DFT results

* monoclinic RbSnF3 (No. 11): r2SCAN formation energy -2.7 eV per atom